Within r²SCAN (VASP, relaxed), interstitial aluminum occupying a film void with no near neighbours (site 1) in model 17 of the amorphous Ti0.50(Si,Ge)0.50-on-Si0.5Ge0.5 contact is found to have a bulk-to-site segregation energy of -1.07 eV, a change in electron barrier height (ΔΦB,n) of -0.00605 eV and a dopant-induced volume change ΔV of 1.10 Å³.

H3Ge–Cl bond activation via Ga(CH3) insertion was studied in ωB97M-V (Psi4), where its binding energy Eb of the complex equals 14.36 kJ/mol, its barrier to insertion equals 38.58 kJ/mol and its E(products) − E(reactants) equals -146.55 kJ/mol.

Sb hopping along Si⁰-Si³⁺-O at a Si(001)/SiO2 interface, model B (entry 5: Si-Si 2.34 Å, Si-O-Si 137°) at +0.4% strain was studied in HSE06 (CP2K, on relaxed structures), where its form. energy w.r.t. the atom in c-Si equals 1.21 eV and its hopping barrier equals 1.56 eV.

As for Si in plane 2 (site 3, with 4 Si as neighbours) at a contact of amorphous Ti0.33Si0.67 on Si, sample 4 was studied in r²SCAN (VASP, relaxed), where its bulk-to-site segregation energy equals -0.543 eV, its change in electron barrier height (ΔΦB,n) equals -0.523 eV and its dopant-induced volume change ΔV equals 0.988 Å³.

B migration along the Si⁰-Si³⁺-O path at a rough Si(001)/SiO2 interface under +6.0% strain (entry 19, Si-Si bond length 2.35 Å, Si-O-Si angle 140°) was studied in PET-MAD (a learned potential), where its form. energy w.r.t. the atom in c-Si equals 1.29 eV and its hopping barrier equals 1.40 eV.

a (10-15) GB in Ru (configuration 2) with one O atom at interstitial site 3 and two more replacing Ru at the expanded and compressed sites was studied in LDA (CP2K, unrelaxed, minimal basis), where its specific grain boundary resistance equals 0.6191 fΩ m².

the Si(110)/SiO2 interface (model A, +4.0% strain) with C hopping along the O–Si⁴⁺–O segment around site 8 (Si–O–Si bond angles: 129°, 153°) was studied in HSE06 (VASP, on a learned potential's structure), where its energy change ΔE of the diffusion jump equals -0.653 eV and its hopping barrier equals 1.97 eV.

the Se-doped a-Ti0.50Si0.50/Si contact (sample 24, dopant on Si site 10 in the film, coordination 5 Ti + 4 Si) was studied in r2SCAN, where its dopant-induced volume change ΔV equals 4.73 Å³, its post-dopant-removal residual energy equals 0.00048 eV and its residual volume change after dopant removal (absolute value) equals 0.079 Å³.

Sn_Si at the a-Ti0.50(Si,Ge)0.50/Si0.5Ge0.5 interface (wide sample 2, layer 5, site 1, nearest neighbors: 1 Ge, 3 Si) was studied in PET-MAD (a learned potential, unrelaxed), where its bulk-to-site segregation energy equals -0.0884 eV.

gallium replacing silicon at site 7, surrounded by 4 Ti, 2 Ge and 2 Si, in an amorphous Ti0.33(Si,Ge)0.67 film contacting Si0.5Ge0.5 (sample 4) was studied in HSE06+SOC, where its bulk-to-site segregation energy equals -0.616 eV and its change in electron barrier height (ΔΦB,n) equals 0.00839 eV.

a (11-21) grain boundary in ruthenium where S occupies void 1 and O occupies void 3 was studied in r2SCAN, where its energy of segregation per defect equals -1.50 eV, its specific grain-boundary energy equals -1.28 J/m², its excess volume Vex equals 1.15 Å and its specific grain boundary resistance equals 1.036 fΩ m².

Mo Σ7(123) GB + C_i (site 1, 2× cell) was studied in PET-MAD (a learned potential), where its energy of segregation per defect equals -1.69 eV, its specific grain-boundary energy equals 1.01 J/m² and its excess volume Vex equals 0.246 Å.

Within HSE06, the As jump along Se–Si¹⁺–O in Si(110)/SiO2 interface model A strained by -1.2% (Se in place of Si⁰, entry 27, Si–Si distance 2.33 Å, Si–O–Si bond angle 143°) is found to have a form. energy w.r.t. the atom in c-Si of 1.08 eV, an energy change ΔE of the diffusion jump of 2.09 eV and a hopping barrier of 2.19 eV.

Within PET-MAD (a learned potential), N hopping along Ge(for Si⁰)-Ge(for Si¹⁺)-PH(for O) at a Si(111)/SiO2 interface, model A (entry 19: Si-Si 2.30 Å, Si-O-Si 135°) is found to have a form. energy w.r.t. the atom in c-Si of -0.384 eV and a hopping barrier of 1.62 eV.

Within PET-OMATPES (a learned potential), a Σ9(114) grain boundary in Co (structure 2) with C at interstitial sites 1 and 3 is found to have an energy of segregation per defect of -0.619 eV, a specific grain-boundary energy of 0.443 J/m² and an excess volume Vex of 0.359 Å.

oxygen adsorbed on Ir(111) strained by +0.8% was studied in the mean of r²SCAN and BEEF-vdW, where its Ead of O at 1/4 ML coverage equals -1.64 eV, its differential O adsorption energy from 1/4 to 1/2 ML equals -1.35 eV, its incremental adsorption energy of O from 1/2 to 1 ML coverage equals -0.465 eV, its work-function change Δφ at 1/4 monolayer equals 0.19 eV, its surface-normal vibrational wavenumber of O at 1/4 ML equals 472 cm^-1 and its surface–subsurface layer swap energy with adsorbed O equals 0.00 eV per atom.

Within r²SCAN (our DFT code), oxygen adsorbed on a single atomic layer of aluminum on platinum (111) subjected to -0.5% strain is found to have an Ead of O at 1/4 ML coverage of -4.77 eV and a differential O adsorption energy from 1/4 to 1/2 ML of -5.10 eV.

the S-doped Ru (10-15) GB (interstitial site 1) was studied in LDA (SIESTA, on a learned potential's structure, single-ζ), where its specific grain boundary resistance equals 0.6158 fΩ m².

Within r2SCAN, a (10-14) grain boundary in Ru, second form, with O in hole 2 and C in hole 3 and C for its tight atom is found to have an energy of segregation per defect of -1.33 eV, a specific grain-boundary energy of -0.383 J/m² and an excess volume Vex of 0.739 Å.

Within HSE06 (VASP, on a learned potential's structure, mesh: 2), beryllium diffusion via Si⁰–Si²⁺–O at the +4.0% strained Si(001)/SiO2 interface (model A, entry 20, d(Si–Si) = 2.36 Å, ∠Si–O–Si = 139°) for charge q = +1 is found to have an energy change ΔE of the diffusion jump of -0.726 eV and a hopping barrier of 1.27 eV.

the insertion of SiF2 into FH2Si-I was studied in OrbMol (a learned potential, on PBE0 structures), where its binding energy Eb of the complex equals 14.87 kJ/mol, its barrier to insertion equals 37.29 kJ/mol and its E(products) − E(reactants) equals -98.71 kJ/mol.

the Ru (10-12) grain boundary was studied in LDA (SIESTA, unrelaxed, basis: double-ζ polarised), where its specific grain boundary resistance equals 0.5236 fΩ m².

In for Si in plane 2 (site 1, with 4 Si as neighbours) at a contact of amorphous Ti0.50Si0.50 on Si, sample 17 was studied in r²SCAN (VASP, relaxed), where its bulk-to-site segregation energy equals -0.828 eV, its change in electron barrier height (ΔΦB,n) equals 0.144 eV and its dopant-induced volume change ΔV equals 6.56 Å³.

Si hopping along C(for Si³⁺)-O-Si⁴⁺ at a Si(001)/SiO2 interface, model B (across 1: Si-O-Si 123°) at +2.0% strain was studied in PET-MAD (a learned potential), where its energy change ΔE of the diffusion jump equals 1.96 eV and its hopping barrier equals 3.19 eV.

oxygen adsorbed on a single atomic layer of osmium on niobium (110) was studied in PET-MAD (a learned potential), where its Ead of O at 1/4 ML coverage equals -4.29 eV, its differential O adsorption energy from 1/4 to 1/2 ML equals -3.30 eV, its incremental adsorption energy of O from 1/2 to 1 ML coverage equals -2.62 eV and its surface-normal vibrational wavenumber of O at 1/4 ML equals 294 cm^-1.

the oxygen adlayer formed by exposing Mo(110) to 1000 langmuirs of O2 at 250 K was studied in kinetic Monte Carlo on BEEF-vdW (Quantum ESPRESSO), where its oxygen coverage equals 1 ML.

the O/W(1 ML)/Mo/W(110) system was studied in PET-MAD (a learned potential), where its Ead of O at 1/4 ML coverage equals -4.87 eV, its differential O adsorption energy from 1/4 to 1/2 ML equals -5.05 eV, its incremental adsorption energy of O from 1/2 to 1 ML coverage equals -4.41 eV and its surface-normal vibrational wavenumber of O at 1/4 ML equals 505 cm^-1.

substitutional P on the Si site (site 5, 8 Ti and 1 Ge neighbors) in the amorphous Ti0.62(Si,Ge)0.38 contact film on Si0.5Ge0.5 (sample 1) was studied in r²SCAN (VASP, relaxed), where its bulk-to-site segregation energy equals -1.58 eV, its change in electron barrier height (ΔΦB,n) equals -0.0153 eV and its dopant-induced volume change ΔV equals -0.546 Å³.

the Sn-doped a-Ti0.62Si0.38/Si contact (sample 3, dopant on Si site 7 in the film, coordination 6 Ti + 1 Si) was studied in PET-MAD (a learned potential, unrelaxed), where its bulk-to-site segregation energy equals 0.027 eV.

Within HSE06 (CP2K, on a learned potential's structure), C migration along the NH–Si⁴⁺–O path (NH replacing O) at the Si(001)/SiO2 interface (model A, around site 28, Si–O–Si angles of 148° and 148°) is found to have an energy change ΔE of the diffusion jump of 0.862 eV and a hopping barrier of 2.55 eV.

Rh Σ11(113) with P_Rh at the tight GB site (cell ×2) was studied in r²SCAN (VASP, on a learned potential's structure, mesh ang: 32), where its energy of segregation per defect equals -0.221 eV and its specific grain-boundary energy equals 0.352 J/m².

Ga for Si in plane 2 (site 2, with 2 Ge and 2 Si as neighbours) at a contact of amorphous Ni0.50(Si,Ge)0.50 on Si0.5Ge0.5, sample 1 was studied in a tunnelling model on HSE06 (our DFT code, unrelaxed), where its log10(ρc [Ω·cm²]) equals -9.29.